Computed values

When TaWV2P4 (#42) is calculated with r2SCAN, the theoretical VBM–CBM gap is 0.0 eV.
We ran PBEsol on Cd2HgZnTe4 (P3m1) (+2.25% shear strain between [0001] and [11-20]) and found that its theoretical VBM–CBM gap is 0.2 eV.